Computed values

Compound, Space group, Case, Theory, Remark, Result
HfAg2, P4/nmm, -, hybrid DFT (HSE06), doubtful, density of states within about 0.2 eV of the Fermi level 0.235 states/eV per atom
Cd3Hg2S4Te, Imm2, at 4 GPa, DFT (r2SCAN), -, volume 25.7 Å³/atom
CaBe2As2, P-3m1, -, hybrid DFT (HSE06), -, calculated smallest direct gap 2.165 eV
Sr2Se5S, P1, -, DFT (PBEsol), -, formation energy -0.98 eV/atom